Calculated properties

hydroxylated tetragonal SrTiO3(001) (SrO termination, reconstructed) with Sr-Sr bridging OH and lattice OH, after adsorbing 6.6 HF per nm², periodic surface cell, 1.21 nm² in area by r2SCAN+rVV10 (remark: a rebuilt layer, which a real surface needn't reach; from a provisional projection) => mean ICOHP of the intact back bonds to Sr, Ti before the modification (surface O bonded to 1 H of the added atoms) -1.98 eV, mean ICOHP of the intact back bonds to Sr, Ti after the modification (surface O bonded to 1 H of the added atoms) -1.15 eV